- bixbyite yttrium oxide, Al_Y defect, on the 8a site with 6 O neighbours at a mean 2.28 Å: r2SCAN (remark: this charge state isn't settled) distance from the Al atom to its nearest neighbour, O (charge +3) 1.77 Å, displacement of the Al atom from the lattice site (charge +3) 0.63 Å
- Dy2O3 (Ia-3), Al on Dy's site, on the 8a site with 6 O neighbours at a mean 2.28 Å: r2SCAN (remark: this charge state isn't settled) distance from the Al atom to its nearest neighbour, O (charge +3) 1.77 Å, displacement of the Al atom from the lattice site (charge +3) 0.63 Å